First-principles data

monoclinic ZrO2 [P21/c], palladium substituting for zirconium (Pd_Zr), charge +2, spin 1, about C1 symmetry, nucleus: Pd with 6 O at 1.94 to 2.10 Å, part of the defect, 1.99 Å from the atom with the most spin by DD-PBE0 on HSE06 geometries (remark: transition-metal guests' couplings missed their lab check; a lower, rearranged state exists; the orbital term is left out, and may be large) → axial ¹⁰⁵Pd hyperfine coupling b (A∥ = a + 2b) 2.46 MHz